DFT results

## triclinic Be$_3$ZnCdS$_5$ in P1
hybrid DFT (HSE06) results
theoretical band-gap energy: 4.18 eV

## orthorhombic AlKTe$_2$ in Fdd2
r2SCAN+rVV10 results
theoretical band-gap energy: 2.76 eV

## trigonal TlLiO$_2$ in P-3m1
r2SCAN+rVV10 results
theoretical band-gap energy: 0.87 eV

## hexagonal Nb$_4$Ti$_4$Sc$_2$NaN$_{11}$ in P6$_3$mc
DFT (r2SCAN) results
theoretical band-gap energy: 0.00 eV

## Be3VN3 in P-6m2
hybrid DFT (HSE06) results
theoretical band-gap energy: 1.38 eV

## rocksalt MnTe in Fm-3m
hybrid DFT (HSE06) results
theoretical band-gap energy: 0.93 eV
measured: MnTe (hexagonal, P63/mmc): optical gap = 1.35 eV (80 K, optical absorption)

## triclinic TaNiNdCaO$_6$ in P-1
r2SCAN+U results
remark: 4f levels left out
theoretical band-gap energy: 4.02 eV

## tetragonal AlBeHgCuTe$_4$ in I-4
HSE06 with spin-orbit coupling results
theoretical band-gap energy: 1.51 eV